Calculated properties

ZnAlBiTe (No. 160) / r2SCAN+rVV10 / formation enthalpy: -0.24 eV/atom
Na5GaGe2 (No. 11) / r2SCAN meta-GGA / formation enthalpy: -0.20 eV/atom